clean TiN(100), bis(ethylbenzene)molybdenum adsorbed on a full inhibitor layer of butylphosphonic acid (bound by BuPO3H2 → PC4H10O3* + ½ H2; 5.6 per nm²), 1.78 nm² surface unit cell
functional: transition-state theory on optB88-vdW//r2SCAN+rVV10
remark: not checked against measurements; with estimated vibrations
lg(k_des/s⁻¹), molecular desorption, T = 150 °C: 11.1
lg(k_des/s⁻¹), molecular desorption, T = 250 °C: 12.5

bare (0001) face of ruthenium, tricarbonyl(trimethylenemethane)ruthenium adsorbed on a full inhibitor layer of acetic acid (bound by AcOH → C2H3O2* + ½ H2; 7.6 per nm²), less one molecule per cell,, 1.57 nm² surface unit cell
functional: transition-state theory on optB88-vdW//r2SCAN+rVV10
remark: not checked against measurements; the inhibitors move aside, over an unknown barrier; with estimated vibrations
lg(k_des/s⁻¹), molecular desorption, T = 150 °C: 11.9
lg(k_des/s⁻¹), molecular desorption, T = 250 °C: 13.0